Relaxed structures from a DFT study of a free-standing (100) film of 6 cation layers cut from polar orthorhombic (Pca21) ZrO2; polar axis c, 1×2 cell, bare, doped with 1 Hf for Zr per 51 Å² cell

They can include metastable forms, forms that only their symmetry keeps from distorting, and reference structures, such as a clean host or a free molecule. Many lattices were held, and may come from another functional. Learned potentials proposed many of the starting structures, and made any amorphous part.

A film (1 Hf, 48 O and 23 Zr atoms), relaxed in r2SCAN+rVV10:
72
Lattice="5.0622 0 0 0 10.1693 0 0 0 29.3" pbc="T T F"
O 2.486 2.49 6.987
O 2.487 7.576 6.986
O 0.001 0.087 7.141
O 0.001 5.172 7.141
Zr 1.288 3.772 7.92
Zr 1.289 8.857 7.921
Zr 3.75 1.283 8.063
Zr 3.75 6.368 8.063
O 4.864 2.805 8.797
O 4.864 7.889 8.798
O 2.431 5.052 9.006
O 2.431 10.137 9.008
O 2.424 2.52 9.595
O 2.425 7.605 9.595
O 4.841 0.328 9.861
O 4.842 5.412 9.86
Zr 3.735 3.786 10.532
Zr 3.735 8.871 10.533
Zr 1.31 1.257 10.791
Zr 1.31 6.341 10.79
O 0.266 2.945 11.445
O 0.266 8.029 11.446
O 2.661 5.065 11.776
O 2.661 10.149 11.778
O 2.671 2.527 12.193
O 2.671 7.612 12.193
O 0.27 5.509 12.55
O 0.27 0.425 12.552
Zr 1.327 3.785 13.179
Zr 1.328 8.87 13.179
Zr 3.722 1.25 13.464
Zr 3.723 6.335 13.463
O 4.763 2.984 14.084
O 4.765 8.069 14.085
O 2.37 5.072 14.464
O 2.37 10.156 14.467
O 2.369 2.529 14.83
O 2.371 7.614 14.829
O 4.763 0.443 15.213
O 4.764 5.526 15.211
Zr 3.722 3.792 15.832
Zr 3.723 8.877 15.833
Zr 1.328 1.243 16.119
Zr 1.33 6.328 16.114
O 0.273 2.97 16.743
O 0.271 8.053 16.743
O 2.673 5.068 17.1
O 2.673 10.153 17.106
O 2.66 2.519 17.521
O 2.661 7.605 17.519
O 0.269 0.406 17.855
O 0.274 5.492 17.85
Zr 1.309 3.799 18.503
Zr 1.31 8.882 18.507
Zr 3.73 1.234 18.767
Zr 3.74 6.33 18.761
O 4.823 2.882 19.426
O 4.833 7.964 19.429
O 2.454 5.038 19.697
O 2.429 10.133 19.706
O 2.429 2.5 20.294
O 2.432 7.573 20.296
O 4.867 0.263 20.505
O 4.889 5.334 20.491
Hf 3.759 3.817 21.185
Zr 3.754 8.901 21.235
Zr 1.287 1.231 21.394
Zr 1.304 6.288 21.393
O 5.052 2.633 22.139
O 0.007 7.697 22.151
O 2.517 4.997 22.294
O 2.488 10.105 22.314

A film (1 Hf, 48 O and 23 Zr atoms), relaxed in r2SCAN+rVV10:
72
Lattice="5.0622 0 0 0 10.1693 0 0 0 29.3" pbc="T T F"
O 2.483 2.484 6.988
O 2.483 7.568 6.989
O 5.059 0.08 7.143
O 5.06 5.164 7.143
Zr 1.285 3.765 7.922
Zr 1.285 8.85 7.923
Zr 3.747 1.276 8.065
Zr 3.747 6.361 8.065
O 4.861 2.797 8.8
O 4.861 7.882 8.8
O 2.428 5.045 9.009
O 2.427 10.13 9.009
O 2.421 2.513 9.596
O 2.421 7.598 9.598
O 4.838 0.32 9.862
O 4.838 5.405 9.863
Zr 3.731 3.779 10.535
Zr 3.731 8.863 10.535
Zr 1.307 1.25 10.792
Zr 1.307 6.334 10.793
O 0.262 2.937 11.447
O 0.261 8.021 11.449
O 2.657 5.057 11.779
O 2.657 10.142 11.779
O 2.667 2.519 12.194
O 2.667 7.604 12.196
O 0.266 0.417 12.552
O 0.266 5.501 12.553
Zr 1.323 3.778 13.181
Zr 1.323 8.863 13.182
Zr 3.717 1.242 13.465
Zr 3.718 6.327 13.466
O 4.76 2.975 14.086
O 4.761 8.06 14.088
O 2.366 5.064 14.468
O 2.366 10.148 14.468
O 2.366 2.521 14.831
O 2.367 7.606 14.834
O 4.76 0.433 15.211
O 4.761 5.517 15.213
Zr 3.719 3.783 15.834
Zr 3.719 8.869 15.836
Zr 1.323 1.235 16.118
Zr 1.325 6.318 16.119
O 0.269 2.961 16.745
O 0.267 8.042 16.747
O 2.669 5.061 17.106
O 2.667 10.145 17.107
O 2.658 2.514 17.52
O 2.658 7.597 17.524
O 0.259 0.391 17.846
O 0.266 5.481 17.854
Zr 1.311 3.795 18.508
Zr 1.304 8.873 18.506
Zr 3.731 1.233 18.762
Zr 3.734 6.32 18.769
O 4.84 2.86 19.427
O 4.834 7.95 19.436
O 2.431 5.052 19.707
O 2.401 10.154 19.706
O 2.434 2.498 20.292
O 2.43 7.588 20.296
O 4.859 0.253 20.492
O 4.875 5.329 20.503
Zr 3.768 3.801 21.237
Zr 3.752 8.903 21.243
Hf 1.3 1.206 21.341
Zr 1.299 6.296 21.384
O 0.035 2.6 22.133
O 0.002 7.7 22.155
O 2.506 5.017 22.312
O 2.482 10.115 22.304

A film (1 Hf, 48 O and 23 Zr atoms), relaxed in r2SCAN+rVV10:
72
Lattice="5.0622 0 0 0 10.1693 0 0 0 29.1" pbc="T T F"
O 5.061 0.059 7.017
O 2.53 2.602 7.017
O 5.061 5.144 7.018
O 2.53 7.686 7.018
Zr 3.797 1.331 7.959
Zr 1.266 3.873 7.96
Zr 3.797 6.415 7.96
Zr 1.265 8.958 7.96
O 2.531 0.06 8.899
O 0 2.602 8.898
O 2.531 5.144 8.9
O 0 7.687 8.899
O 0 0.06 9.634
O 2.531 2.603 9.634
O 0 5.145 9.635
O 2.531 7.688 9.635
Zr 1.263 1.334 10.609
Zr 3.794 3.876 10.61
Zr 1.263 6.418 10.61
Zr 3.795 8.96 10.61
O 2.532 0.065 11.608
O 0 2.607 11.608
O 2.531 5.149 11.61
O 0.001 7.692 11.61
O 0.001 0.064 12.231
O 2.531 2.606 12.231
O 0 5.149 12.232
O 2.532 7.691 12.232
Zr 3.792 1.333 13.237
Zr 1.26 3.875 13.239
Zr 3.792 6.417 13.24
Zr 1.261 8.96 13.239
O 2.542 0.047 14.251
O 0.006 2.593 14.251
O 2.539 5.133 14.253
O 0.009 7.676 14.253
O 0.01 0.049 14.845
O 2.538 2.59 14.845
O 0.008 5.134 14.847
O 2.54 7.674 14.847
Zr 1.262 1.33 15.859
Zr 3.792 3.87 15.86
Zr 1.262 6.415 15.858
Zr 3.793 8.959 15.861
O 2.533 0.066 16.865
O 0.005 2.604 16.865
O 2.533 5.15 16.868
O 0.004 7.689 16.868
O 5.055 0.055 17.487
O 2.543 2.615 17.488
O 5.061 5.143 17.491
O 2.537 7.696 17.491
Zr 3.793 1.329 18.488
Zr 1.27 3.878 18.489
Zr 3.793 6.413 18.488
Zr 1.254 8.949 18.489
O 2.481 0.096 19.458
O 0.051 2.555 19.457
O 2.52 5.16 19.467
O 0.011 7.661 19.467
O 5.034 0.046 20.199
O 2.561 2.603 20.199
O 0.001 5.117 20.204
O 2.53 7.702 20.204
Hf 1.265 1.325 21.077
Zr 1.265 6.41 21.132
Zr 3.808 3.859 21.167
Zr 3.785 8.961 21.166
O 2.502 0.071 22.065
O 0.028 2.578 22.065
O 2.535 5.144 22.083
O 5.057 7.675 22.083

A film (1 Hf, 48 O and 23 Zr atoms), relaxed in r2SCAN+rVV10:
72
Lattice="5.0622 0 0 0 10.1693 0 0 0 29.3" pbc="T T F"
O 2.495 2.478 6.992
O 2.495 7.562 6.992
O 0.008 0.072 7.144
O 0.008 5.156 7.144
Zr 1.295 3.759 7.926
Zr 1.296 8.844 7.925
Zr 3.758 1.27 8.067
Zr 3.758 6.354 8.067
O 4.874 2.788 8.804
O 4.874 7.873 8.803
O 2.439 5.039 9.012
O 2.439 10.123 9.011
O 2.433 2.506 9.6
O 2.434 7.59 9.6
O 4.851 0.311 9.863
O 4.851 5.395 9.863
Zr 3.743 3.771 10.538
Zr 3.743 8.855 10.538
Zr 1.318 1.241 10.794
Zr 1.318 6.326 10.794
O 0.273 8.013 11.45
O 0.271 2.927 11.452
O 2.669 5.049 11.783
O 2.669 10.134 11.781
O 2.676 2.511 12.199
O 2.678 7.595 12.198
O 0.277 0.408 12.554
O 0.277 5.493 12.553
Zr 1.333 3.769 13.184
Zr 1.336 8.854 13.184
Zr 3.73 1.234 13.468
Zr 3.729 6.318 13.468
O 4.77 2.968 14.089
O 4.772 8.051 14.087
O 2.377 5.054 14.474
O 2.379 10.138 14.47
O 2.377 2.513 14.836
O 2.381 7.595 14.836
O 4.773 0.424 15.213
O 4.773 5.51 15.213
Zr 3.727 3.779 15.839
Zr 3.734 8.858 15.836
Zr 1.337 1.223 16.119
Zr 1.336 6.311 16.123
O 0.275 2.948 16.745
O 0.3 8.048 16.736
O 2.683 5.059 17.117
O 2.683 10.135 17.106
O 2.664 2.506 17.523
O 2.69 7.583 17.53
O 0.259 5.476 17.849
O 0.276 0.384 17.855
Zr 1.305 3.784 18.502
Zr 1.32 8.859 18.504
Zr 3.739 1.222 18.761
Hf 3.733 6.302 18.777
O 4.84 2.854 19.435
O 4.861 7.913 19.428
O 2.42 5.039 19.698
O 2.438 10.118 19.703
O 2.434 2.482 20.293
O 2.46 7.556 20.279
O 4.879 0.234 20.494
O 4.848 5.336 20.485
Zr 3.751 3.801 21.228
Zr 3.763 8.885 21.228
Zr 1.297 1.202 21.38
Zr 1.292 6.289 21.359
O 0.005 2.605 22.15
O 0.022 7.695 22.149
O 2.482 5.008 22.302
O 2.501 10.089 22.308

A film (1 Hf, 48 O and 23 Zr atoms), relaxed in r2SCAN+rVV10:
72
Lattice="5.0622 0 0 0 10.1693 0 0 0 29.1" pbc="T T F"
O 0.029 0.093 7.024
O 2.56 2.636 7.022
O 0.029 5.178 7.022
O 2.56 7.721 7.023
Zr 3.825 1.365 7.965
Zr 1.294 3.907 7.964
Zr 3.826 6.449 7.965
Zr 1.294 8.992 7.966
O 2.561 0.092 8.905
O 0.03 2.634 8.904
O 2.561 5.177 8.903
O 0.03 7.719 8.905
O 0.029 0.092 9.641
O 2.56 2.635 9.639
O 0.029 5.177 9.639
O 2.56 7.72 9.64
Zr 1.289 1.369 10.615
Zr 3.82 3.911 10.615
Zr 1.288 6.454 10.615
Zr 3.82 8.996 10.615
O 2.558 0.101 11.616
O 0.026 2.642 11.614
O 2.557 5.185 11.613
O 0.025 7.727 11.615
O 0.024 0.098 12.237
O 2.555 2.641 12.235
O 0.024 5.183 12.235
O 2.555 7.726 12.237
Zr 3.808 1.359 13.244
Zr 1.277 3.901 13.242
Zr 3.81 6.444 13.244
Zr 1.278 8.986 13.244
O 2.549 0.083 14.259
O 0.018 2.627 14.256
O 2.551 5.166 14.256
O 0.022 7.71 14.259
O 2.548 2.625 14.85
O 0.018 5.169 14.849
O 0.014 0.086 14.852
O 2.553 7.708 14.851
Zr 1.271 1.364 15.865
Zr 3.803 3.907 15.862
Zr 1.273 6.449 15.863
Zr 3.803 8.991 15.867
O 2.53 0.085 16.874
O 0.009 2.639 16.87
O 2.545 5.183 16.87
O 0.026 7.736 16.874
O 0.008 0.092 17.498
O 2.538 2.635 17.49
O 0.011 5.187 17.489
O 2.543 7.73 17.495
Zr 3.796 1.355 18.496
Zr 1.267 3.902 18.487
Zr 3.8 6.449 18.494
Hf 1.268 8.985 18.477
O 2.513 0.09 19.457
O 5.055 2.642 19.464
O 2.527 5.18 19.463
O 0.002 7.734 19.457
O 5.049 0.1 20.191
O 2.525 2.637 20.199
O 5.052 5.188 20.198
O 2.522 7.727 20.186
Zr 1.256 1.366 21.134
Zr 3.788 3.912 21.137
Zr 1.258 6.457 21.133
Zr 3.787 8.996 21.129
O 2.522 0.095 22.075
O 5.054 2.639 22.078
O 2.522 5.185 22.077
O 5.051 7.725 22.074

A film (1 Hf, 48 O and 23 Zr atoms), relaxed in r2SCAN+rVV10:
72
Lattice="5.0622 0 0 0 10.1693 0 0 0 29.3" pbc="T T F"
O 2.495 2.5 6.995
O 2.496 7.587 6.997
O 0.009 0.095 7.148
O 0.01 5.181 7.147
Zr 1.297 3.783 7.928
Zr 1.298 8.868 7.931
Zr 3.759 1.293 8.07
Zr 3.76 6.378 8.07
O 4.874 2.813 8.803
O 4.877 7.896 8.808
O 2.442 5.062 9.014
O 2.441 10.147 9.018
O 2.434 2.53 9.602
O 2.437 7.615 9.604
O 4.853 0.336 9.866
O 4.853 5.419 9.866
Zr 3.745 3.795 10.54
Zr 3.747 8.88 10.542
Zr 1.322 1.265 10.797
Zr 1.32 6.351 10.796
O 0.277 2.952 11.449
O 0.277 8.038 11.454
O 2.671 5.073 11.784
O 2.673 10.158 11.789
O 2.68 2.534 12.2
O 2.682 7.621 12.201
O 0.28 0.433 12.554
O 0.28 5.517 12.554
Zr 1.335 3.791 13.184
Zr 1.34 8.882 13.187
Zr 3.732 1.257 13.472
Zr 3.732 6.34 13.467
O 4.759 3 14.079
O 4.778 8.074 14.089
O 2.376 0.001 14.484
O 2.38 5.077 14.469
O 2.365 2.529 14.84
O 2.386 7.622 14.836
O 4.789 0.452 15.211
O 4.776 5.529 15.213
Zr 3.735 3.79 15.832
Zr 3.743 8.886 15.834
Hf 1.35 1.243 16.127
Zr 1.342 6.329 16.116
O 0.278 2.947 16.737
O 0.284 8.051 16.749
O 2.68 5.064 17.104
O 2.688 10.156 17.101
O 2.662 2.51 17.51
O 2.676 7.606 17.523
O 0.291 0.407 17.836
O 0.273 5.476 17.844
Zr 1.32 3.794 18.499
Zr 1.326 8.883 18.505
Zr 3.752 1.239 18.751
Zr 3.747 6.322 18.762
O 4.847 2.87 19.426
O 4.863 7.943 19.434
O 2.434 5.057 19.698
O 2.45 10.141 19.696
O 2.442 2.504 20.28
O 2.452 7.588 20.291
O 4.892 0.25 20.481
O 4.875 5.341 20.497
Zr 3.763 3.817 21.227
Zr 3.773 8.904 21.227
Zr 1.308 1.221 21.369
Zr 1.305 6.307 21.371
O 0.014 2.616 22.145
O 0.023 7.71 22.153
O 2.5 5.022 22.305
O 2.512 10.114 22.303

A film (1 Hf, 48 O and 23 Zr atoms), relaxed in r2SCAN+rVV10:
72
Lattice="5.0622 0 0 0 10.1693 0 0 0 29.1" pbc="T T F"
O 5.06 0.073 7.024
O 2.529 2.614 7.022
O 0.001 5.162 7.022
O 2.534 7.704 7.024
Zr 3.795 1.345 7.968
Zr 1.266 3.888 7.962
Zr 3.799 6.432 7.968
Zr 1.266 8.973 7.965
O 2.527 0.074 8.909
O 5.06 2.62 8.902
O 2.534 5.156 8.902
O 0.007 7.701 8.909
O 5.055 0.08 9.641
O 2.53 2.616 9.638
O 0.001 5.161 9.638
O 2.54 7.697 9.641
Zr 1.262 1.347 10.615
Zr 3.794 3.891 10.61
Zr 1.263 6.436 10.615
Zr 3.794 8.976 10.62
O 2.52 0.07 11.619
O 5.055 2.616 11.612
O 2.531 5.164 11.612
O 0.005 7.711 11.619
O 5.062 0.069 12.24
O 2.525 2.617 12.233
O 5.061 5.163 12.233
O 2.525 7.712 12.24
Zr 3.793 1.344 13.24
Zr 1.262 3.89 13.24
Zr 3.793 6.436 13.24
Hf 1.262 8.975 13.24
O 2.523 0.07 14.245
O 5.062 7.711 14.246
O 5.06 2.618 14.253
O 2.526 5.163 14.253
O 0.002 0.07 14.84
O 2.53 2.616 14.845
O 5.054 5.165 14.845
O 2.519 7.711 14.839
Zr 1.26 1.348 15.856
Zr 3.791 3.892 15.86
Zr 1.259 6.436 15.857
Zr 3.79 8.977 15.853
O 2.528 0.079 16.862
O 5.056 2.618 16.865
O 2.522 5.162 16.865
O 5.048 7.7 16.862
O 5.056 0.076 17.484
O 2.524 2.62 17.488
O 5.051 5.159 17.488
O 2.518 7.702 17.484
Zr 3.788 1.345 18.484
Zr 1.255 3.888 18.487
Zr 3.784 6.431 18.484
Zr 1.255 8.972 18.486
O 2.52 0.076 19.459
O 5.05 2.618 19.462
O 2.519 5.161 19.462
O 5.049 7.703 19.459
O 5.05 0.076 20.194
O 2.518 2.619 20.197
O 5.049 5.16 20.197
O 2.518 7.703 20.194
Zr 1.252 1.348 21.135
Zr 3.783 3.89 21.136
Zr 1.253 6.432 21.135
Zr 3.783 8.974 21.134
O 2.517 0.075 22.076
O 5.048 2.618 22.078
O 2.518 5.161 22.078
O 5.049 7.703 22.076
